C15 Laves phase CeIr<sub>2</sub> by r2SCAN+D3 -> formation energy -0.81 eV per atom
KAg2SbS4 (I-42m) by optB88-vdW -> formation energy -0.43 eV per atom